Task: estimate the r2SCAN meta-GGA result for an O atom (bonded to 2 In and 2 Ga; 2.75 Å from the defect) at an O vacancy holding two H (charge +2; as one H on metal and a hydroxyl; the missing O was bonded to 2 In and 1 Ga; nearest metals Ga at 1.8 Å, In at 2.3 Å, In at 2.9 Å, In at 3.7 Å and Ga at 3.7 Å) in amorphous ternary oxide containing indium and gallium in a mole ratio of 1 to 1 (remark: not checked against measurements; a learned potential made the glass; without the cell's charged background, about 0.2 eV higher per unit of positive charge; with the core hole its sign may differ).
Answer: O 1s binding energy shift in the initial-state approximation, relative to the O mean in the pristine film 0.15 eV and O 1s binding energy shift without final-state effects, relative to the same atom in the absence of the defect 0.24 eV

Task: estimate the transition-state theory on ωB97M-V//r2SCAN+rVV10 result for the ligand transfer F* + SiHCl(CH3)2 → Cl* + SiHF(CH3)2, which hands Cl to a top Y atom (originally bonded to 3 O and 3 F) on fluorinated bixbyite Y2O3(111) with 3.1 F/nm² (1.94 nm² cell) (remark: r2SCAN+rVV10 missed its lab check on barriers; the reagent may bind far more strongly at the surface's O).
Answer: log10(k/s⁻¹) from the adsorbed state at 150 °C -0.6, log10(k/s⁻¹) from the adsorbed state at 250 °C 1.8 and log10(k/s⁻¹) from the adsorbed state at 350 °C 3.5